| crystal | space group | functional | remark | result |
|---|---|---|---|---|
| CdMnTe2 (cadmium manganese telluride) | P-3m1 | MACE-MPA-0 (machine-learned potential) | - | elastic constant C44 10.92 GPa; Poisson's ratio (Hill average) 0.385; longitudinal speed of sound in a polycrystal 3.153 km/s; transverse speed of sound in a polycrystal 1.362 km/s; elastic Debye temperature 152.5 K |
| Ge5SiN8 | I-4 | MACE-MPA-0 (machine-learned potential) | - | elastic constant C44 129.9 GPa; Poisson's ratio (Hill average) 0.282; Vickers hardness (empirical estimate) 14.40 GPa |
| Ge2SnN4 | R3m | PET-MAD-S 1.6 (machine-learned potential) | - | elastic constant C44 118.5 GPa; highest zone-centre vibration of the computed cell 877.0 cm⁻¹ |
| ordered Ga0.5Al0.5N | P3m1 | r²SCAN+rVV10 | - | elastic constant C44 105.9 GPa; Poisson's ratio (Hill average) 0.254; longitudinal speed of sound in a polycrystal 8.799 km/s; transverse speed of sound in a polycrystal 5.052 km/s; elastic Debye temperature 754.8 K |
| As2 Ba1 Li2 Mg1 O8 | P-3 | MACE-MPA-0 (machine-learned potential) | - | elastic constant C44 47.50 GPa; highest zone-centre vibration of the computed cell 807.7 cm⁻¹; Poisson's ratio (Hill average) 0.254; longitudinal speed of sound in a polycrystal 5.819 km/s; transverse speed of sound in a polycrystal 3.340 km/s; elastic Debye temperature 476.1 K |
| Ti3NiO6 (titanium nickel oxide) | R3 | PET-OMat-S (machine-learned potential) | - | elastic constant C44 65.85 GPa; Poisson's ratio (Hill average) 0.342 |
| TaNbC | P3m1 | SevenNet-l3i5 (machine-learned potential) | - | elastic constant C44 71.19 GPa; Poisson's ratio (Hill average) 0.326 |
| Fe-Co-Pd compound Fe2CoPd | P4/mmm | SevenNet-l3i5 (machine-learned potential) | doubtful: it relaxed to a cell whose proportions differ from the given one's by over 8% | elastic constant C44 97.98 GPa |
| ZnGeN2 (zinc germanium dinitride) | R3m | DFT (PBE) | - | elastic constant C44 67.84 GPa |
| ordered Al2.5Ga1.5BAs5 | R3m | PET-OMat-S (machine-learned potential) | - | elastic constant C44 38.47 GPa; highest zone-centre vibration of the computed cell 617.8 cm⁻¹ |
| ordered In0.8Ga0.2As0.4Sb0.6 | R3m | DFT (PBE) | doubtful | elastic constant C44 19.10 GPa; Poisson's ratio (Hill average) 0.296; Vickers hardness (empirical estimate) 2.927 GPa; longitudinal speed of sound in a polycrystal 3.544 km/s; transverse speed of sound in a polycrystal 1.909 km/s; elastic Debye temperature 198.6 K |
| MnSnO3 | R32 | rigid-ion Morse (force field) | not the ground state | elastic constant C44 76.08 GPa; highest zone-centre vibration of the computed cell 742.7 cm⁻¹ |
| Rh-Cu-Al compound RhCuAl4 | I422 | PET-MAD-S 1.6 (machine-learned potential) | - | elastic constant C44 20.73 GPa; Poisson's ratio (Hill average) 0.423 |
| ordered GaAs0.2Sb0.8 | I-4m2 | DFT (PBE) | doubtful | elastic constant C44 36.25 GPa; Poisson's ratio (Hill average) 0.246; Vickers hardness (empirical estimate) 4.379 GPa; longitudinal speed of sound in a polycrystal 4.046 km/s; transverse speed of sound in a polycrystal 2.347 km/s; elastic Debye temperature 253.2 K |
| bulk Janus 3R-molybdenum sulfoselenide | - | PET-MAD-S 1.6+D3(BJ) (machine-learned potential) | - | elastic constant C44 17.95 GPa; energy of mixing from MoS2 and MoSe2 in the R3m structure 9.287 meV/atom |
| ordered Hg0.5Zn0.5Se | P6_3mc | PET-OMAD-S (machine-learned potential) | - | elastic constant C44 18.37 GPa; Poisson's ratio (Hill average) 0.340; longitudinal speed of sound in a polycrystal 3.432 km/s; transverse speed of sound in a polycrystal 1.690 km/s; elastic Debye temperature 192.1 K |
| InAlO3 (indium aluminum oxide) | R32 | r2SCAN meta-GGA | - | elastic constant C44 88.54 GPa; Poisson's ratio (Hill average) 0.303; longitudinal speed of sound in a polycrystal 7.555 km/s; transverse speed of sound in a polycrystal 4.018 km/s; elastic Debye temperature 609.7 K |
| CoCu | P63/mmc | PET-OMat-S (machine-learned potential) | - | elastic constant C44 54.11 GPa; Poisson's ratio (Hill average) 0.324; longitudinal speed of sound in a polycrystal 5.390 km/s; transverse speed of sound in a polycrystal 2.751 km/s; elastic Debye temperature 408.7 K |
| ordered In0.5Ga0.25Al0.25Sb | I-42m | PET-MAD-S 1.6 (machine-learned potential) | - | elastic constant C44 30.73 GPa; Poisson's ratio (Hill average) 0.280; Vickers hardness (empirical estimate) 3.501 GPa; longitudinal speed of sound in a polycrystal 3.795 km/s; transverse speed of sound in a polycrystal 2.097 km/s; elastic Debye temperature 219.1 K |
| Ru-Pt-Ni-Al compound Ru2PtNi2Al5 | P4/mmm | PET-OMat-S (machine-learned potential) | - | elastic constant C44 97.88 GPa; Poisson's ratio (Hill average) 0.298; longitudinal speed of sound in a polycrystal 5.890 km/s; transverse speed of sound in a polycrystal 3.158 km/s; elastic Debye temperature 443.8 K |
| CaPb3I8 (calcium lead iodide) | P-3m1 | PBE+D3(BJ) | - | elastic constant C44 6.69 GPa; highest zone-centre vibration of the computed cell 173.7 cm⁻¹; energy of mixing from PbI2 and CaI2 in the P-3m1 structure 0.078 meV/atom; Poisson's ratio (Hill average) 0.281 |
| ZnSiN2 (zinc silicon nitride) | R3m | PET-OMAD-S (machine-learned potential) | - | elastic constant C44 74.80 GPa |
| Ga5AlN5P | P3m1 | MACE-MPA-0 (machine-learned potential) | - | elastic constant C44 64.00 GPa; Poisson's ratio (Hill average) 0.257; Vickers hardness (empirical estimate) 11.35 GPa |
| ordered Na0.5Li0.5Ta0.5Nb0.5O3 | R3 | DFT (PBEsol) | - | elastic constant C44 22.21 GPa; highest zone-centre vibration of the computed cell 785.8 cm⁻¹; energy of mixing from NaLiNb2O6 and NaLiTa2O6 in the R3 structure 1.171 meV/atom; Poisson's ratio (Hill average) 0.302; longitudinal speed of sound in a polycrystal 4.929 km/s; transverse speed of sound in a polycrystal 2.623 km/s |
| Ag-In compound Ag5In3 | P-3m1 | PET-OMat-S (machine-learned potential) | - | elastic constant C44 5.71 GPa |
| Bi1 Sb1 Te3 | R3m | PET-OMat-S+D3(BJ) (machine-learned potential) | - | elastic constant C44 25.54 GPa; Poisson's ratio (Hill average) 0.286 |
| NbMoN2 (niobium molybdenum nitride) | P-6m2 | PET-OMAD-S (machine-learned potential) | - | elastic constant C44 182.4 GPa |
| bct elemental silicon | I4/mmm | DFT (PBEsol) | - | elastic constant C44 50.89 GPa |
| LiFeSSe | P3m1 | PET-OMat-S (machine-learned potential) | - | elastic constant C44 5.78 GPa; Poisson's ratio (Hill average) 0.406; longitudinal speed of sound in a polycrystal 3.228 km/s; transverse speed of sound in a polycrystal 1.287 km/s; elastic Debye temperature 157.4 K |
| Cd4ZnTe5 | R3m | bond-order (force field) | - | elastic constant C44 16.03 GPa; Poisson's ratio (Hill average) 0.313; longitudinal speed of sound in a polycrystal 3.275 km/s; transverse speed of sound in a polycrystal 1.710 km/s; elastic Debye temperature 178.2 K |
| PbSb2O6-type SrSb2O6 | P-31m | DFT (PBEsol) | - | elastic constant C44 40.05 GPa; Poisson's ratio (Hill average) 0.290; longitudinal speed of sound in a polycrystal 5.430 km/s; transverse speed of sound in a polycrystal 2.953 km/s; elastic Debye temperature 402.1 K |
| Hf2ZrTa3N6 (hafnium zirconium tantalum nitride) | P3m1 | PET-MAD-S 1.6 (machine-learned potential) | - | elastic constant C44 173.7 GPa; Poisson's ratio (Hill average) 0.202 |